- Ca2CoSi2O7 in P-421m: r²SCAN+U shifted to the HSE06 gap long-wavelength refractive index 1.69, high-frequency relative permittivity 2.86, real part of the complex refractive index at 589 nm 1.71, Δn (long-wavelength limit) 0.001, Δn at 589 nm 0.003, Abbe number (νd) 53; vs experiment: refractive index 1.6764 (at 589 nm, greatest principal value)